Computed values

r²SCAN run on Ti3VAl2N2 in P3m1 finished: formation energy = -1.18 eV/atom
r²SCANh run on CuBe7Sn8As16 in I-4, tetragonal finished: calculated band gap = 0.00 eV
r²SCAN run on zinc blende GeSi, interstitial Mg (remark: may include the filling of a band) finished: binding energy of one added Mg atom = -2.59 eV, voltage for one added Mg atom = -1.30 V
r²SCAN run on Y7Ag3(10-10) in P63mc, hexagonal finished: surface energy = 1.04 J/m2
HSE06 run on SrAl2Ge2O8 in P-3, trigonal finished: calculated band gap = 5.73 eV
r²SCAN run on ScSbS3 in Pnma, orthorhombic finished: shear modulus = 21 GPa, Young's modulus = 51 GPa
r²SCAN run on Cu2HgSnSe2S2 in C2, (110) surface finished: surface energy = 0.40 J/m2
r²SCAN run on Pt2HfSi in Pnma, orthorhombic finished: volume = 16.0 Å³/atom